Computed values

* Mg2Sn5ZnO8 [P4mm]: rev-vdW-DF2 enthalpy of formation -1.7 eV per atom
* Mg4S2SeTe [P4/mmm]: WC (remark: doubtful: it includes the strain energy of another functional's geometry) enthalpy of formation -1.2 eV per atom
* Hf2SnS4Se2 [P-3m1]: r²SCAN+D3(BJ) enthalpy of formation -1.4 eV per atom
* Rh2CoNiAl4 [P4/mmm]: MACE-MPA-0 (machine-learned potential) enthalpy of formation -0.8 eV per atom
* Li2TaO3 [C2/m], C2/m order: RPA@r²SCAN enthalpy of formation -2.6 eV per atom
* CuAgP2O4 [P1]: MACE-MPA-0 (machine-learned potential) enthalpy of formation -1.4 eV per atom
* Rh3In4 [R-3m]: PET-OMat-S (machine-learned potential) enthalpy of formation -0.4 eV per atom
* MgCd2SSe2 [Cm]: optB86b-vdW (remark: doubtful: it includes the strain energy of another functional's geometry) enthalpy of formation -0.9 eV per atom